First-principles data

Within N12, Ag-site Cd (4-fold site) in Ag₃PdBa₂Sb₄ in P4̄m2, No. 115 (1 in 12) is found to have a density of states within about 0.4 eV of the Fermi energy of 0.413 states/eV per atom.
Within r2SCAN, the (100) Sr₃SiO surface in Pnma, No. 62 (10.6 Å film) is found to have a specific surface energy of 0.64 J/m².
The neutral P self-interstitial in Ga₃In₂P₅ in C2, No. 5 (30-atom cell, from the pure elements) was studied in PBEsol, where its E_form equals 3.05 eV.
ScZrRuCo in F-43m was studied in PET-OMat-S (machine-learned potential) (remark: without LO-TO splitting), where its ω_max(Γ) equals 250 cm^-1.
Within HSE06, La-site Hf in AlGa₄Cu₃La₂ in P4̄m2, No. 115 (1 in 8) is found to have a density of states within about 0.4 eV of the Fermi energy of 0.357 states/eV per atom.
Within HSE06, a neutral Ga-on-Na antisite in GaIn₂NaF₆ in Fm3̄m, No. 225 (40-atom cell, from the pure elements) (remark: doubtful: it includes the strain energy of another functional's geometry) is found to have an E_form of 3.69 eV.
Within HSE06, a film with its surfaces parallel to the (100) planes of HfNiAs₂ (about 10 Å thick (on the ordered crystal's own axes), with P for the outermost As) is found to have a calculated energy band gap of 0.00 eV.
Al-site Pb in AlRh₅ in Cmmm, No. 65 (1 in 6) was studied in HSE06, where its density of states within about 0.4 eV of the Fermi energy equals 0.729 states/eV per atom.
Within r²SCAN+D3(BJ), 2H-niobium(IV) sulfide (remark: doubtful: the cells may differ in a second way, such as a distortion that only some of them made, so their differences needn't come from the stated change) is found to have a density of states within about 0.4 eV of the Fermi energy of 0.693 states/eV per atom.
A film with its surfaces parallel to the (110) planes of AlCuCoIr (about 8 Å thick) was studied in r2SCAN (remark: doubtful), where its WF equals 4.85 eV.
Within HSE06+D3(BJ), P substituting for Se (next to 3 Zr) in Hf2ZrSe2Te4 in P3m1 (1 in 8) (remark: doubtful: it includes the strain energy of another functional's geometry) is found to have a ΔE_sub of 1.64 eV.
Within PET-OMat-S (machine-learned potential), Si-site Sb in Zr₅Si₃ in P3̄1m, No. 162 (1 in 18) is found to have a ΔE_sub of 0.40 eV.
A (110)-oriented surface of Li₃SbO₄ (lithium orthoantimonate) in P2/c, No. 13 (7.6 Å film) was studied in EV93, where its ionization potential equals 4.13 eV.
Within LDA, PdSrO₃ in Cmcm, No. 63 is found to have a Γ-point frequency of the computational cell's topmost phonon branch of 617.1 cm^-1.
The (101) surface of KTlCl4 in I41/a (12.6 Å film) was studied in PBEsol, where its specific surface energy equals 0.11 J/m².
Mn4FePtNi4 in P4/m was studied in PBEsol, where its volume equals 12.2 Å3/atom.